Computed values

Crystal; Symmetry; Case; Theory; Lattice constant a [Å]; Lattice constant c [Å]; Mean distance from the doped site to its 3 nearest neighbours [Å]; Change in volume per atom [%]
Hf3Zr2Se7Te3; P3m1; S substituting for Se (site 6 of 7), 1 in 21; r2SCAN+D3(BJ); 3.819; 31.93; 2.532; -0.340